First-principles data

4H-silicon carbide (space group P6$_3$mc), vacancy–hydrogen complex (Va$_\text{Si}$–H$_\text{i}$), 4H polytype, charge -2, spin 1/2, on the quasi-cubic site of Si, about C1 symmetry, nucleus: C with 3 Si at 1.78 to 1.79 Å, 3.39 Å from the atom with the most spin | HSE06 | isotropic ¹³C hyperfine coupling constant: 14.3 MHz | dipolar part of the ¹³C hyperfine interaction, (A∥ − A$_{iso}$)/2: 5.34 MHz | site spin magnetisation (Voronoi-cell integration): 0.054 electrons | site-projected net spin of s character (PAW sphere): 0.003 electrons | N$_p$↑ − N$_p$↓ in the atom's PAW sphere: 0.029 electrons
carbon (C) (space group Fd-3m), oxygen–vacancy pair (O$_\text{C}$–Va$_\text{C}$), charge -1, spin 3/2, about Cs symmetry, nucleus: C with 3 C at 1.49 to 1.50 Å, 4.23 Å from the atom with the most spin, mean of 3 alike | HSE06 (remark: the ground state is unsure) | isotropic ¹³C hyperfine coupling constant: 91.6 MHz | dipolar part of the ¹³C hyperfine interaction, (A∥ − A$_{iso}$)/2: 18.7 MHz | site spin magnetisation (Voronoi-cell integration): 0.525 electrons | site-projected net spin of s character (PAW sphere): 0.047 electrons | N$_p$↑ − N$_p$↓ in the atom's PAW sphere: 0.308 electrons